Simulation summary

(111) cleavage through a layer of substitutional Cd on Cu sites in Cu (Fm-3m, #225) (Cd areal density 4.52 nm⁻², i.e. 1 per 4 in-plane primitive cells, uncharged cell, interlayer spacing 2.06 Å at the cut) was studied in RPBE on rescaled r²SCAN geometries (remark: the same calculation in r2SCAN missed its lab check), where its change in the relaxed work of separation per Cd atom (its segregation energy from the crystal to the new surface, negative if it embrittles) equals -0.92 eV and its relative change in the relaxed work of separation (from the pure crystal's) equals -28.4 %.
Within r2SCAN, (111) cleavage through a layer of substitutional Cd on Al sites in Al (Fm-3m, #225) (Cd areal density 3.63 nm⁻², i.e. 1 per 4 in-plane primitive cells, uncharged cell, interlayer spacing 2.30 Å at the cut) (remark: this method missed its lab check) is found to have a change in the relaxed work of separation per Cd atom (its segregation energy from the crystal to the new surface, negative if it embrittles) of -0.68 eV and a relative change in the relaxed work of separation (from the pure crystal's) of -20.9 %.